DFT results

Task: estimate the DFT (r2SCAN) result for aluminum-site lead in trigonal AlBN2 [P3m1] (substitution level 1/9) (remark: doubtful: it includes the strain energy of another functional's geometry).
Answer: substitution energy 9.4 eV

Q: What does DFT-LDA give for oxygen-site phosphorus (site 3 of 3) in orthorhombic TlVO3 (thallium metavanadate) [Pbcm] (substitution level 1/24) (remark: doubtful: it includes the strain energy of another functional's geometry)?
A: The substitution energy is 4.9 eV.

Q: What does DFT (PBE) give for Cu substituting for Pt (site 2 of 2) in PdPtS2 [Pmm2] (1 in 8) (remark: doubtful: it includes the strain energy of another functional's geometry)?
A: The substitution energy is 0.6 eV.

Q: What does AM05 give for Ga substituting for Mg in Mg4SnSiO8 [F-43m] (1 in 8) (remark: doubtful: it includes the strain energy of another functional's geometry)?
A: The substitution energy is 3.5 eV.

Q: What does DFT-LDA give for indium-site cadmium in rhombohedral ordered In0.5Ga0.5S0.5Se0.5 [R3m] (substitution level 1/7) (remark: doubtful: it includes the strain energy of another functional's geometry)?
A: The substitution energy is 0.9 eV.

Task: estimate the DFT (PBE) result for sulfur-site bromine (site 3 of 3) in triclinic Pb3S2Se [P-1] (substitution level 1/12) (remark: doubtful: it includes the strain energy of another functional's geometry).
Answer: substitution energy -0.2 eV

Task: estimate the DFT (r2SCAN) result for Ge substituting for Ga (site 1 of 3) in Ga3Al2As5 [Cm] (1 in 9) (remark: doubtful).
Answer: substitution energy 1.6 eV

Q: What does DFT-LDA give for carbon-site chlorine (site 2 of 3) in rhombohedral zirconium tungsten carbide Zr2W2C3 [R3m] (substitution level 1/12) (remark: doubtful: it includes the strain energy of another functional's geometry)?
A: The substitution energy is 1.3 eV.

Task: estimate the BLYP result for nitrogen-site sulfur in trigonal Mo3CrC2N2 [P-3m1] (substitution level 1/8) (remark: doubtful: it includes the strain energy of another functional's geometry).
Answer: substitution energy 1.7 eV

Q: What does DFT (PBE) give for Ga substituting for Si in B20 RhSi [P213] (1 in 16) (remark: doubtful)?
A: The substitution energy is 0.2 eV.

Q: What does vdW-DF-cx give for zinc-site copper (site 5 of 5) in rhombohedral magnesium zinc oxide Mg2Zn5O7 [R3m] (substitution level 1/15) (remark: doubtful: it includes the strain energy of another functional's geometry)?
A: The substitution energy is 2.8 eV.

Task: estimate the PET-MAD-S 1.6 (machine-learned potential) result for Si substituting for Ga in ThGa2 [P6/mmm] (under -0.75% of biaxial strain in the (0001) plane, 1 in 16).
Answer: substitution energy 0.1 eV

Q: What does PET-MAD-S 1.6 (machine-learned potential) give for nitrogen-site fluorine in rocksalt zirconium nitride (substitution level 1/16)?
A: The substitution energy is 0.0 eV.

Task: estimate the DFT (PBE) result for tellurium-site iodine in cubic Ca3CTe [Pm-3m] (substitution level 1/7).
Answer: substitution energy 1.1 eV

Task: estimate the DFT (PBE) result for phosphorus-site silicon in 3C-gallium phosphide (substitution level 1/16).
Answer: substitution energy 1.8 eV

Task: estimate the PET-OMat-S (machine-learned potential) result for As substituting for Te (site 2 of 5) in SnGeSb2Te5 [Cm] (1 in 20).
Answer: substitution energy 0.9 eV

Task: estimate the PET-OMat-S (machine-learned potential) result for nickel-site copper in monoclinic NiPdGeSi [P2_1] (substitution level 1/8).
Answer: substitution energy 0.8 eV

Q: What does DFT (PBE) give for palladium-site cobalt (next to 12 Pd) in trigonal intermetallic PtPd2 [P-3m1] (substitution level 1/16)?
A: The substitution energy is 0.2 eV.

Task: estimate the PBE+D3(BJ) result for arsenic-site tellurium (site 3 of 5) in rhombohedral ordered In0.8Ga0.2As [R3m] (substitution level 1/20) (remark: doubtful: it includes the strain energy of another functional's geometry).
Answer: substitution energy 0.1 eV

Q: What does DFT (PBE) give for P substituting for C (next to 1 Si and 3 Ti) in TiSiC2 [P63mc] (1 in 16)?
A: The substitution energy is 1.5 eV.

Q: What does DFT (PBEsol) give for niobium-site molybdenum in tetragonal NbC (niobium carbide) [I4/mmm] (-0.8% biaxial strain in the (001) plane, 1/16 doping)?
A: The substitution energy is 1.3 eV.

Task: estimate the DFT (PBEsol) result for Li substituting for Zn in rock-salt ZnO [Fm-3m] (1 in 16).
Answer: substitution energy -0.3 eV

Q: What does DFT (PBEsol) give for F substituting for O in Ba2ZrTiO6 [Fm-3m] (1 in 24) (remark: doubtful)?
A: The substitution energy is -0.2 eV.

Q: What does MACE-MPA-0 (machine-learned potential) give for aluminum-site germanium (site 1 of 3) in monoclinic indium gallium aluminum nitride In2GaAl3N6 [Cm] (substitution level 1/9)?
A: The substitution energy is 2.4 eV.